{"formula": "β-trisilicon tetranitride", "case": "neutral silicon monovacancy (V_Si), 28-atom cell", "xc": "PBE+D3(BJ)", "remark": "doubtful: the moment doesn't fit the electron count, so bands are partly filled on this k-mesh", "total spin magnetic moment of the cell [μ_B]": 3.796, "largest local spin magnetic moment μ_spin [μ_B]": 0.655}